DFT results

Q: What does r²SCAN+rVV10 give for K2LiCaI5 (Cmc2_1, No. 36)?
A: The volume is 37.7 Å³/atom.

Q: What does r2SCAN give for Zr4C2SbTe (P-6m2, No. 187)?
A: The plasma frequency is 3.67 eV, the rms Fermi velocity is 4.86 ×10⁵ m/s, the resistivity times mean free path is 19.4 ×10⁻¹⁶ Ω m², the lowest plasma frequency is 2.66 eV, the highest plasma frequency is 4.08 eV and the resistivity times mean free path along best axis is 15.3 ×10⁻¹⁶ Ω m².

Q: What does HSE06 give for Cu6MgOF11 (P1, No. 1)?
A: The sizes of the largest moments within atomic spheres (Cu) is 0.77 μB.

Q: What does r2SCAN give for Li4PtTiO6 (C2, No. 5)?
A: The formation energy is -2.17 eV/atom.

Q: What does r2SCAN give for BaRu2BP (I4mm, No. 107)?
A: The mean Bader basin volume (Ba) is 26.2 Å³, the mean Bader basin volume (Ru) is 17.8 Å³, the mean Bader basin volume (B) is 12.5 Å³ and the mean Bader basin volume (P) is 19.9 Å³.

Task: estimate the r²SCAN+rVV10 result for Cs3ScU2Te6 (C2/m, No. 12).
Answer: sizes of spin moments (with spin-orbit coupling, U) 2.62 μB and net spin moment (with spin-orbit coupling) 5.78 μB per formula unit

Q: What does HSE06 give for C10H6Cl6CoN2 (P-4b2, No. 117)?
A: The calculated least direct gap is 3.99 eV.

Task: estimate the r²SCAN+rVV10 result for K3AlAs2 (P-1).
Answer: calculated least direct gap 0.83 eV